Simulation summary

Compound  Space group  Case  Method  Remark  Δσ_ideal/σ_ideal(pure host) [%]
W  Im-3m, #229  ordered Mo-for-W substitution (1 per 16 W sites), W15Mo cell in Pm-3m, no net charge, uniaxial-stress tension in [100], other stress components zero  r²SCAN  not checked against measurements; earlier instabilities weren't tested; too small to tell from the k-mesh's error  -0.1